Calculated properties

[TM] NaAlHfO₄ in #82: electron effective mass = 0.54 m_e
[PBEsol] Cs₂H₂FI₃ in #42: electron effective mass = 0.36 m_e
[AM05] RbKNaTaSe₄ in #82: electron effective mass = 1.04 m_e
[optB88-vdW] LiVS3 in Cm: electron effective mass = 1.55 m_e
[PBEsol] Na3SeO4H in P-43m: electron effective mass = 0.93 m_e
[LDA] LaSb₂O₄I in #123: electron effective mass = 0.18 m_e
[PBEsol] CuZn₂AlTe₄ in #121: electron effective mass = 0.09 m_e
[TASK] In₄TeS₃ in #6: electron effective mass = 0.34 m_e
[LDA] In2Ga3AsP4 in Imm2: electron effective mass = 0.05 m_e
[LDA] ilmenite-type CaPbO₃: electron effective mass = 0.34 m_e
[r2SCAN] In₄P₃Sb in #215: electron effective mass = 0.04 m_e
[BEEF-vdW] Pb2NiF6 in P-3: electron effective mass = 2.82 m_e
[r2SCAN] Hg₂AlGa₃Se₄ in #8 (remark: doubtful): electron effective mass = 0.19 m_e
[vdW-DF-cx] MgCd3SeTe3 in Pmm2: electron effective mass = 0.08 m_e
[r2SCAN] HfPdGe in #216: electron effective mass = 0.66 m_e
[v2-sregTM] InAl₅P₆ in #146: electron effective mass = 0.34 m_e